Relaxed structures from a DFT study of Al(CH3) adsorbed on Al/Rh-terminated RhAl(110) precovered with 8.9 C per nm²

They can include metastable forms and reference structures, such as a clean host or a free molecule. Learned potentials proposed many of the starting structures, and made any amorphous part.

A slab (Al33C10H3Rh32), relaxed in rev-vdW-DF2 with the first 32 atoms held:
78
Lattice="10.3569 0 0 -3.4523 9.7646 0 0 0 25" pbc="T T F"
Rh 0.863 1.221 6
Al 3.452 1.221 6
Rh 6.042 1.221 6
Al 8.631 1.221 6
Al 0 3.662 6
Rh 2.589 3.662 6
Al 5.178 3.662 6
Rh 7.768 3.662 6
Rh -0.863 6.103 6
Al 1.726 6.103 6
Rh 4.315 6.103 6
Al 6.905 6.103 6
Al -1.726 8.544 6
Rh 0.863 8.544 6
Al 3.452 8.544 6
Rh 6.042 8.544 6
Al 0 0 8.114
Rh 2.589 0 8.114
Al 5.178 0 8.114
Rh 7.768 0 8.114
Rh -0.863 2.441 8.114
Al 1.726 2.441 8.114
Rh 4.315 2.441 8.114
Al 6.905 2.441 8.114
Al -1.726 4.882 8.114
Rh 0.863 4.882 8.114
Al 3.452 4.882 8.114
Rh 6.042 4.882 8.114
Rh -2.589 7.324 8.114
Al 0 7.324 8.114
Rh 2.589 7.324 8.114
Al 5.179 7.324 8.114
Al 5.251 3.588 10.123
Rh 4.229 6.118 10.112
Al 6.943 6.12 10.122
Rh 6.041 1.217 10.248
Rh 0.887 1.26 10.241
Al 8.626 1.259 10.225
Rh 2.599 3.68 10.247
Rh 7.784 3.661 10.24
Rh -0.866 6.151 10.2
Al -1.756 8.538 10.201
Rh 0.84 8.56 10.238
Rh 6.006 8.557 10.205
Al -0.013 3.749 10.29
Al 1.651 6.164 10.316
Al 3.356 8.524 10.291
Al 3.487 1.213 10.357
C 3.835 4.788 11.657
Rh 5.896 5.014 12.01
Rh 7.602 7.267 12.249
Rh -0.889 9.508 12.346
Rh 4.396 9.691 12.276
Al 0.112 0.266 12.444
Al 1.707 2.397 12.429
Rh -0.884 2.605 12.351
Rh 4.284 2.942 12.424
Al 4.635 7.051 12.448
Rh 2.022 4.991 12.619
C 6.025 8.389 12.557
Al 6.724 2.092 12.676
Al -0.09 6.503 12.688
C 0.328 4.016 12.841
Rh 2.272 7.928 12.953
C 3.203 1.447 13.292
C 6.274 0.016 13.38
Al 7.969 4.371 13.37
C 6.022 3.671 13.723
C -1.804 6.159 13.724
C 3.211 6.344 13.73
C 0.282 8.27 13.663
Al 4.469 0.244 14.128
Al 4.461 4.859 14.126
Al -1.425 7.85 14.595
H 1.458 0.052 16.166
H 7.053 8.61 16.16
C -2.21 8.736 16.157
H -1.822 8.31 17.095

A slab (Al33C10H3Rh32), relaxed in rev-vdW-DF2 with the first 32 atoms held:
78
Lattice="10.3569 0 0 -3.4523 9.7646 0 0 0 25" pbc="T T F"
Rh 0.863 1.221 6
Al 3.452 1.221 6
Rh 6.042 1.221 6
Al 8.631 1.221 6
Al 0 3.662 6
Rh 2.589 3.662 6
Al 5.178 3.662 6
Rh 7.768 3.662 6
Rh -0.863 6.103 6
Al 1.726 6.103 6
Rh 4.315 6.103 6
Al 6.905 6.103 6
Al -1.726 8.544 6
Rh 0.863 8.544 6
Al 3.452 8.544 6
Rh 6.042 8.544 6
Al 0 0 8.114
Rh 2.589 0 8.114
Al 5.178 0 8.114
Rh 7.768 0 8.114
Rh -0.863 2.441 8.114
Al 1.726 2.441 8.114
Rh 4.315 2.441 8.114
Al 6.905 2.441 8.114
Al -1.726 4.882 8.114
Rh 0.863 4.882 8.114
Al 3.452 4.882 8.114
Rh 6.042 4.882 8.114
Rh -2.589 7.324 8.114
Al 0 7.324 8.114
Rh 2.589 7.324 8.114
Al 5.179 7.324 8.114
Al 3.518 8.447 10.086
Al 8.614 1.186 10.184
Al 3.392 1.304 10.246
Rh 6.031 1.278 10.205
Al 5.146 3.635 10.2
Rh 4.367 6.002 10.225
Al 6.914 6.101 10.209
Al 1.775 6.161 10.23
Al -1.752 8.576 10.176
Rh 0.908 8.612 10.226
Rh 0.805 1.272 10.282
Al -0.009 3.701 10.253
Rh 2.542 3.708 10.282
Rh 7.747 3.69 10.28
Rh -0.833 6.135 10.296
Rh 6.024 8.518 10.261
C 2.59 8.377 11.806
Rh -0.936 9.737 12.215
Rh 7.577 0.092 12.342
Al 5.011 0.317 12.325
Rh 9.132 2.315 12.364
Al 6.523 2.535 12.44
Al -1.568 4.877 12.394
Rh 7.554 7.334 12.36
Al -0.196 7.479 12.432
Al 1.549 2.543 12.472
Al 3.535 4.441 12.504
Rh 6.012 4.987 12.504
Rh 1.1 5.408 12.53
Al 4.351 7.101 12.516
C 5.797 8.452 12.507
Al 0.088 0.238 12.795
C 0.029 3.795 12.831
C 5.004 3.423 13.438
C 2.769 5.998 13.448
C 7.442 5.823 13.474
C 7.914 1.515 13.563
Rh 2.018 7.761 13.558
Rh 3.794 1.969 13.653
C 1.673 1.111 13.816
C 0.482 9.231 13.806
Al -0.969 9.61 15.048
H -2.112 7.772 16.372
C -1.586 8.698 16.655
H -2.285 9.319 17.233
H -0.747 8.417 17.309

A slab (Al33C10H3Rh32), relaxed in rev-vdW-DF2 with the first 32 atoms held:
78
Lattice="10.3569 0 0 -3.4523 9.7646 0 0 0 25" pbc="T T F"
Rh 0.863 1.221 6
Al 3.452 1.221 6
Rh 6.042 1.221 6
Al 8.631 1.221 6
Al 0 3.662 6
Rh 2.589 3.662 6
Al 5.178 3.662 6
Rh 7.768 3.662 6
Rh -0.863 6.103 6
Al 1.726 6.103 6
Rh 4.315 6.103 6
Al 6.905 6.103 6
Al -1.726 8.544 6
Rh 0.863 8.544 6
Al 3.452 8.544 6
Rh 6.042 8.544 6
Al 0 0 8.114
Rh 2.589 0 8.114
Al 5.178 0 8.114
Rh 7.768 0 8.114
Rh -0.863 2.441 8.114
Al 1.726 2.441 8.114
Rh 4.315 2.441 8.114
Al 6.905 2.441 8.114
Al -1.726 4.882 8.114
Rh 0.863 4.882 8.114
Al 3.452 4.882 8.114
Rh 6.042 4.882 8.114
Rh -2.589 7.324 8.114
Al 0 7.324 8.114
Rh 2.589 7.324 8.114
Al 5.179 7.324 8.114
Al 3.457 8.474 10.106
Rh 0.83 1.25 10.208
Al 3.412 1.19 10.183
Rh 6.041 1.242 10.243
Al 8.623 1.292 10.235
Al 5.226 3.62 10.223
Al 0.032 3.663 10.209
Rh 4.37 5.999 10.211
Al 1.759 6.149 10.24
Al 6.908 6.121 10.226
Al -1.719 8.538 10.191
Rh 0.891 8.582 10.245
Rh 5.947 8.579 10.187
Rh 2.591 3.681 10.279
Rh 7.811 3.696 10.286
Rh -0.821 6.116 10.343
C 2.494 8.256 11.833
Rh 2.45 0 12.238
Rh 7.484 7.553 12.217
Rh 7.677 0.085 12.316
Rh 4.207 2.243 12.3
Al 10.258 0.278 12.368
Al 1.692 2.466 12.411
Al 6.907 2.486 12.428
Al -1.379 4.488 12.442
Al 3.807 4.629 12.392
C 5.681 8.352 12.402
Al 4.168 7.156 12.467
Al 5.022 0.064 12.621
Rh 1.275 5.069 12.554
Rh 6.566 5.063 12.599
Al -0.453 7.202 12.828
C 5.379 3.619 13.063
C -2.15 6.115 13.246
C 0.167 3.759 13.436
C 8.368 1.509 13.451
C 2.869 5.893 13.502
Rh 1.862 7.497 13.576
C 1.237 0.861 13.862
C 0.276 8.851 13.869
Rh -0.308 2.079 14.068
Al 2.873 0.5 14.895
H 3.202 2.586 16.335
C 3.545 1.542 16.406
H 4.645 1.539 16.431
H 3.183 1.131 17.362

A slab (Al33C10H3Rh32), relaxed in rev-vdW-DF2 with the first 32 atoms held:
78
Lattice="10.3569 0 0 -3.4523 9.7646 0 0 0 25" pbc="T T F"
Rh 0.863 1.221 6
Al 3.452 1.221 6
Rh 6.042 1.221 6
Al 8.631 1.221 6
Al 0 3.662 6
Rh 2.589 3.662 6
Al 5.178 3.662 6
Rh 7.768 3.662 6
Rh -0.863 6.103 6
Al 1.726 6.103 6
Rh 4.315 6.103 6
Al 6.905 6.103 6
Al -1.726 8.544 6
Rh 0.863 8.544 6
Al 3.452 8.544 6
Rh 6.042 8.544 6
Al 0 0 8.114
Rh 2.589 0 8.114
Al 5.178 0 8.114
Rh 7.768 0 8.114
Rh -0.863 2.441 8.114
Al 1.726 2.441 8.114
Rh 4.315 2.441 8.114
Al 6.905 2.441 8.114
Al -1.726 4.882 8.114
Rh 0.863 4.882 8.114
Al 3.452 4.882 8.114
Rh 6.042 4.882 8.114
Rh -2.589 7.324 8.114
Al 0 7.324 8.114
Rh 2.589 7.324 8.114
Al 5.179 7.324 8.114
Rh 0.869 1.238 10.202
Al 3.437 1.176 10.169
Al 8.666 1.315 10.239
Al 5.212 3.629 10.22
Al 6.915 6.117 10.171
Al -1.725 8.517 10.164
Al 3.409 8.503 10.24
Rh 0.875 8.551 10.157
Rh 5.934 8.597 10.245
Rh 6.069 1.195 10.279
Al 0.026 3.676 10.271
Rh 2.604 3.656 10.254
Rh 7.798 3.693 10.266
Rh -0.807 6.104 10.284
Rh 4.353 6.078 10.255
Al 1.775 6.163 10.268
Rh 7.562 7.418 12.179
Rh -0.915 9.655 12.183
Rh 4.207 2.139 12.347
Al 3.652 4.605 12.319
Al 1.63 9.556 12.337
Al 0.034 0.239 12.371
Al 1.717 2.394 12.393
Al 6.771 2.457 12.351
Rh 7.83 0.128 12.478
Rh 1.08 5.004 12.487
Rh 6.34 5.077 12.461
C 5.838 8.346 12.481
Al 8.904 4.026 12.731
Al -0.43 7.009 12.717
Al 4.387 7.071 12.707
C 5.255 3.61 13.059
C 8.105 5.802 13.081
C 8.423 1.949 13.3
C 2.694 5.965 13.298
C 3.241 8.848 13.604
C 0.374 3.756 13.723
C 0.19 8.588 13.761
C 1.33 0.775 13.855
Rh 1.984 7.598 13.923
Rh -0.188 2.079 14.114
Al 3.04 0.416 14.764
H 4.987 1.295 16.167
C 3.892 1.359 16.247
H 3.605 2.421 16.25
H 3.596 0.921 17.213

A slab (Al32C9Rh32), relaxed in rev-vdW-DF2 with the first 32 atoms held:
73
Lattice="10.3569 0 0 -3.4523 9.7646 0 0 0 25" pbc="T T F"
Rh 0.863 1.221 6
Al 3.452 1.221 6
Rh 6.042 1.221 6
Al 8.631 1.221 6
Al 0 3.662 6
Rh 2.589 3.662 6
Al 5.178 3.662 6
Rh 7.768 3.662 6
Rh -0.863 6.103 6
Al 1.726 6.103 6
Rh 4.315 6.103 6
Al 6.905 6.103 6
Al -1.726 8.544 6
Rh 0.863 8.544 6
Al 3.452 8.544 6
Rh 6.042 8.544 6
Al 0 0 8.114
Rh 2.589 0 8.114
Al 5.178 0 8.114
Rh 7.768 0 8.114
Rh -0.863 2.441 8.114
Al 1.726 2.441 8.114
Rh 4.315 2.441 8.114
Al 6.905 2.441 8.114
Al -1.726 4.882 8.114
Rh 0.863 4.882 8.114
Al 3.452 4.882 8.114
Rh 6.042 4.882 8.114
Rh -2.589 7.324 8.114
Al 0 7.324 8.114
Rh 2.589 7.324 8.114
Al 5.179 7.324 8.114
Al 6.921 6.108 10.118
Al -1.745 8.554 10.138
Rh 6.036 1.212 10.212
Rh 0.873 1.28 10.246
Al 8.619 1.262 10.225
Al 5.276 3.599 10.189
Rh 7.784 3.651 10.208
Rh -0.883 6.139 10.167
Rh 4.299 6.073 10.16
Rh 0.855 8.553 10.235
Rh 5.988 8.574 10.188
Rh 2.622 3.676 10.269
Al -0.006 3.752 10.323
Al 1.649 6.163 10.336
Al 3.362 8.498 10.28
Al 3.478 1.205 10.4
C 3.85 4.767 11.665
Rh 6.091 5.011 12.21
Rh 7.6 7.33 12.179
Rh -0.969 9.473 12.283
Rh 4.346 9.689 12.263
Al 0.049 0.281 12.445
Rh 9.429 2.56 12.385
Al 1.649 2.428 12.472
Rh 4.281 2.975 12.489
Al 4.64 6.992 12.492
C 5.962 8.397 12.487
Al 6.612 2.03 12.588
Rh 2.054 5 12.613
Al -0.332 6.227 12.681
C 0.29 4.069 12.811
Rh 2.258 7.873 12.923
C 7.99 5.748 13.098
C 0.21 8.083 13.215
C 3.159 1.442 13.263
C 2.739 9.734 13.326
C 5.955 3.532 13.843
Al 7.946 3.93 13.805
C 3.227 6.319 13.779
Al 4.331 0.062 13.963
Al 4.452 4.837 14.188
